Computed values

Compound	Space group	Case	Functional	Remark	Result
C14H18N4O4	P21/c	-	r2SCAN+rVV10	-	VB1–VB2 splitting 0.00 eV
Hf4SnGeN2	P-6m2	-	r2SCAN	-	nearest-neighbour bond length d(Hf–N) 2.25 Å; nearest-neighbour bond length d(Hf–Ge) 2.81 Å; nearest-neighbour bond length d(Hf–Sn) 3.02 Å
TlCe4S8	C2/m	-	r2SCAN+rVV10	-	N(EF) 0.84 per eV per atom
Ti2FeGa	P4/mmm	-	r2SCAN	-	Ti-3d N(EF) per eV per Ti atom 0.63; Fe-3d N(EF) per eV per Fe atom 0.31; Ga-4s N(EF) per eV per Ga atom 0.022; Ga-4p N(EF) per eV per Ga atom 0.12
BaBiAs	C2/m	-	r2SCAN+rVV10	-	DOS(EF) (with SOC) 0.21 per eV per atom
VPO4	Cc	-	r2SCAN+U shifted to the HSE06 gap	-	long-wavelength refractive index 1.90; optical dielectric constant 3.62; real refractive index (589 nm) 1.94; long-wavelength Δn 0.168; birefringence Δn at 589 nm 0.183; Abbe number (νd) 32
Sc2Co5B4	Fmmm	-	r2SCAN	-	Sc-3d N(EF) per eV per Sc atom 0.63; Co-3d N(EF) per eV per Co atom 0.39; B-2p N(EF) per eV per B atom 0.14
C10H8N6	P21	-	r2SCAN+rVV10	-	number of 2p electrons per carbon atom in filled states 2.7; mean energy of the filled carbon 2p states measured from the valence band edge -4.94 eV; number of 1s electrons per hydrogen atom in filled states 0.7; mean energy of the filled hydrogen 1s states measured from the valence band edge -6.41 eV; number of 2p electrons per nitrogen atom in filled states 3.3; mean energy of the filled nitrogen 2p states measured from the valence band edge -4.65 eV
KGdBeSe3	Cmcm	-	r2SCAN+rVV10	-	electron effective mass along a 0.55 m₀; electron effective mass along [010] 1.0 m₀; electron effective mass along [001] 1.3 m₀
BaPdSb	P63/mmc	-	r2SCAN+rVV10	-	mean Bader charge on barium atoms 1.32 e; mean Bader charge on palladium atoms -0.72 e; mean Bader charge on antimony atoms -0.60 e
K2AgBi	Cmcm	-	r2SCAN+rVV10	-	computed SOC-corrected minimum direct gap 1.20 eV
Cs3NpCl6	C2/m	-	r2SCAN+rVV10 shifted to the HSE06 gap	-	direct optical absorption onset E_onset at 1 μm⁻¹ 4.83 eV; computed offset of the absorption onset above the band gap 1.13 eV; direct optical absorption onset E_onset at 10 μm⁻¹ 5.05 eV; direct-transition absorption coefficient α(589 nm) 0.00 per μm; ideal solar cell efficiency η (thickness L = 0.5 μm, direct absorption) 0.0 %
BiInCl6	C2	-	r2SCAN+rVV10	-	nearest-neighbour bond length d(In–Cl) 2.53 Å; nearest-neighbour bond length d(Bi–Cl) 2.72 Å
SrZnAsCl	R-3m	-	r2SCAN+rVV10	-	Zn quadrupolar coupling magnitude 0.053 MHz; highest-frequency Zn NQR line 0.016 MHz; Vzz(As) -4.46 ×10²¹ V/m²; asymmetry parameter of the electric field gradient at As 0.00; As quadrupolar coupling magnitude 33.5 MHz; highest-frequency As NQR line 16.8 MHz
Ba4RhAg2	C2/m	-	r2SCAN	-	dNN(Ag–Ag) 2.88 Å; nearest-neighbour bond length d(Ba–Rh) 3.01 Å
Pr2Zr2O5Se2	I4/mmm	-	r2SCAN	4f levels left out	computed energy band gap 2.2 eV
TiNiP2	Pnma	-	r2SCAN	-	reflectance at 450 nm 43 %; reflectance at 550 nm 48 %; reflectance at 633 nm 50 %; reflectance at 650 nm 51 %
LaMnO3	Pnma	-	HSE06	The relaxation evened out unequal bonds, which can close an insulator's gap, so this zero is probably false	computed energy gap for one spin direction 5.21 eV
BaNiF6	R-3m	-	HSE06	-	computed energy band gap 4.3 eV
La3Pt2Sn4	C2/m	119Sn Mössbauer resonance	r2SCAN	-	average Mössbauer isomer shift (IS) referenced to CaSnO3 or SnO2 1.84 mm/s
Ca2Ir4GaGe3	P-4m2	-	r2SCAN	-	real part of the relative permittivity at 633 nm -1.8; absorptive part ε2 of the complex permittivity for 633 nm light 18
Mg5Ni6Al	Immm	-	r2SCAN	-	Ni-3d N(EF) per eV per Ni atom 0.36; Al-3p N(EF) per eV per Al atom 0.37
Sr4Pd2Ag	Cm	-	r2SCAN	-	Sr-4d N(EF) per eV per Sr atom 0.41; Pd-4d N(EF) per eV per Pd atom 0.060; Ag-4d N(EF) per eV per Ag atom 0.016
Cs2AgGa3F12	R-3m	-	r2SCAN	-	nearest-neighbour bond length d(Ga–F) 1.83 Å; nearest-neighbour bond length d(Ag–F) 2.47 Å; nearest-neighbour bond length d(Cs–F) 2.99 Å